ferroelectric orthorhombic hafnium oxide, La-vacancy pair (LaHf–VO), charge 0, spin 1/2, on the O site with 3 Hf at a mean 2.10 Å, about C1 symmetry, nucleus: Hf with 7 O at 2.02 to 2.26 Å, 3.5 Å from the atom with the most spin / PBEsol on HSE06 geometries (remark: the electron may be partly the host's own) / net unpaired spin inside the atomic Voronoi polyhedron: 0.009 electrons
4H-silicon carbide (space group No. 186), Ir dopant on a Si site (IrSi), 4H polytype, charge -1, spin 1, on the hexagonal site of Si, about Cs symmetry, nucleus: Si with 4 C at 1.85 to 1.90 Å, 3.08 Å from the atom with the most spin, mean of 2 alike / DD-PBE0 on HSE06 geometries (remark: the ground state is unsure) / net unpaired spin inside the atomic Voronoi polyhedron: 0.040 electrons